* La6Ir3Pd (space group P21/m): r2SCAN meta-GGA DOS at the Fermi level (SOC included) 0.64 per eV per atom
* orthorhombic Zr2Au3Ga (space group Pmm2): r2SCAN meta-GGA DOS at the Fermi level (SOC included) 0.52 per eV per atom